Cu interstitial in a-Ru50Ti50, seeded in the largest open-volume sites and relaxed, site-averaged by RPBE on r²SCAN geometries (remark: not checked against measurements; a learned potential made the glass; the glass settled further at some sites) → solution energy relative to bulk Cu 0.33 eV
cubic molybdenum (Im-3m), Al_Mo by PBEsol on r²SCAN geometries (remark: not checked against measurements) → solution energy of Al relative to bulk Al -0.61 eV
an extra Cu atom in amorphous Ta39Al14N47, relaxed from the largest voids, mean over sites by RPBE on r²SCAN geometries (remark: not checked against measurements; a learned potential made the glass) → solution energy relative to bulk Cu 1.46 eV
cubic wolfram (Im-3m), one boron atom captured by a single vacancy, relative to the vacancy-free host, B adjacent to 5 W, B2H6 as B source and H2 as by-product by DFT-r2SCAN (remark: not checked against measurements) → dissolution energy neglecting zero-point vibrations 3.03 eV, ZPE-corrected solution energy 2.65 eV
OSG (SiCOH) with one methyl group per Si atom (modeled as Si22C22O33H66), one Ne atom, energetically preferred site in one glass model, centered 2.54 Å from the nearest atom of the unperturbed network, closest approach Ne–H at 2.61 Å by PBE0-D3(BJ) on r²SCAN+rVV10 geometries (remark: not checked against measurements; the glass is a bond-switching model) → incorporation energy E_inc (free-gas reference, negative means bound) -0.05 eV
PSG with a 1:8 P:Si atomic ratio (modeled as Si32P4O74), one Ar atom, energetically preferred site in one glass model, centered 3.13 Å from the nearest atom of the unperturbed network, closest approach Ar–O at 3.17 Å by PBE0-D3(BJ) on r²SCAN+rVV10 geometries (remark: not checked against measurements; the glass is a bond-switching model) → incorporation energy E_inc (free-gas reference, negative means bound) -0.20 eV
Pb interstitial in a-Al2O3, charge state q = +3, electron chemical potential at midgap, average over the cells' most stable sites by HSE06 on r²SCAN geometries (remark: not checked against measurements; a learned potential made the glass; charge or spin leaves the guest in some cells; the glass settled further in some cells) → solution energy relative to an isolated Pb atom 1.32 eV
Ru interstitial in a-W2C, seeded in the largest open-volume sites and relaxed, site-averaged by PBEsol on r²SCAN geometries (remark: not checked against measurements; a learned potential made the glass; the glass settled further at some sites) → solution energy relative to bulk Ru 0.48 eV